First-principles data

1. sodium gallate (010) surface in Pna21: r²SCAN E_surf 1.2 J/m²
2. Sr3Ta4O12 in Im-3m: r²SCAN incompressibility 193 GPa
3. Nb3Te in Pm-3n: PBEsol modulus of rigidity (G) 95 GPa, Young's modulus E 243 GPa
4. Ca3Ga2Sn2 in Immm, interstitial C: r²SCAN C binding energy (one added atom) -2.20 eV, volume occupied by a single inserted C atom 3.9 Å3, change in total cell magnetisation on addition of one carbon atom 0.00 μ_B